Simulation summary

underdense amorphous InGaZnO4 of density 4.75 g/cm³, In atom (neighbours O at 1.99, 2.06, 2.14, 2.14 and 2.51 Å; nearest metal In at 3.13 Å; 2.62 Å from the defect) at interstitial H (charge 0; as H on metal; nearest metals Zn at 1.7 Å, In at 2.6 Å, In at 2.8 Å, In at 3.0 Å and Ga at 3.2 Å) | DFT (r2SCAN) (remark: a learned potential made the glass; the structure isn't a minimum in HSE06; this method's Ga and In couplings were 30 to 70% too small in two measured radicals; the isotropic part lacks core polarization; this form is never the stable one in HSE06) | isotropic ¹¹⁵In hyperfine coupling -99.0 MHz | principal ¹¹⁵In hyperfine value (smallest in size) -97.0 MHz | principal ¹¹⁵In hyperfine value (middle in size) -99.0 MHz | principal ¹¹⁵In hyperfine value (largest in size) -102 MHz